DFT results

HSE06 ΔSCF on r2SCAN+rVV10 geometries gives an O atom (bonded to N and Si of the surface) of reacted atomic O (turned into H2NO (with NH2 from the slab, on Si)) on NH2-functionalized α-cristobalite SiO2(101) (4.9 groups/nm²) (adsorbed at an areal density of 0.61/nm²) (remark: its lab check passed, but had no case like this; one of several forms of this termination; the surface is metastable, as it has a lower form; other products may be lower) a core-level O 1s binding energy (from the vacuum level of the adsorbate-free surface, calibrated to one measured line) of 537.14 eV and a core-level O 1s binding-energy shift (relative to the substrate's own line) of 0.84 eV.
PBEsol ΔSCF on r2SCAN+rVV10 geometries gives a surface O atom (bonded to 2 Hf, and to Ta of the adsorbate; 0.6 Å below the adsorbate-free surface's top heavy atom; one of 2 alike) beside the adsorbed product of the step O-H* + Ta(NtBu)(NEt2)3 → O-Ta(NtBu)(NEt2)2* + HNEt2 on hydroxylated monoclinic HfO2(001) surface (7.6 bridging OH/nm²) (adsorbed at an areal density of 0.95/nm²) (remark: its lab check passed, but had no case like this; the product may have lower forms) a core-level O 1s binding energy (from the vacuum level of the adsorbate-free surface, calibrated to one measured line) of 534.98 eV and a core-level O 1s binding-energy shift (relative to the substrate's own line) of -0.43 eV.
r2SCAN ΔSCF on r2SCAN+rVV10 geometries predicts that an O atom (in a molecule with no bond to the surface; bonded to H and P; donating an H bond to O; one of 2 alike) of intact adsorbed BuPO3H2 on hydroxylated α-Al2O3(0001) (15.3 bridging OH/nm²) (adsorbed at an areal density of 0.73/nm²) (remark: its lab check passed, but had no case like this) has a core-level O 1s binding energy (from the vacuum level of the adsorbate-free surface, calibrated to one measured line) of 536.76 eV, a core-level O 1s binding-energy shift (relative to the substrate's own line) of 2.52 eV, an initial-state part of the O 1s shift (relative to the substrate's own line) of 1.78 eV and a final-state (screening) part of the O 1s shift (relative to the substrate's own line) of 0.74 eV.
PBEsol ΔSCF on r2SCAN+rVV10 geometries gives an O atom (bonded to C, and to 2 Ga of the surface) of intact adsorbed acetic acid on β-Ga2O3 (010) surface without adsorbates (adsorbed at an areal density of 0.73/nm²) (remark: its lab check passed, but had no case like this; the surface is metastable, as it has a lower form; at best metastable, as a reacted form is lower; a bond of the surface opens) a core-level O 1s binding energy (from the vacuum level of the adsorbate-free surface, calibrated to one measured line) of 537.40 eV and a core-level O 1s binding-energy shift (relative to the substrate's own line) of 0.97 eV.